First-principles data

Within PBEsol on r2SCAN+rVV10 geometries, PbTiO<sub>3</sub> perovskite ((110) film at -2% biaxial strain, space group Pm, pseudocubic axes a ≤ b) (remark: not checked against measurements) is found to have an average BEC of O along a of -3.36 e, a mean oxygen dynamical effective charge along the b axis of -3.05 e and a Born effective charge along c averaged over all O ions of -3.36 e.